First-principles data

PET-MAD corrected by r2SCAN, by classical dynamics gives YScO2 (space group R-3m) (temperature: 1800) a linear thermal expansivity α averaged over 300–1800 K in molecular dynamics with a DFT-corrected ML force field of 13.7 ppm/K.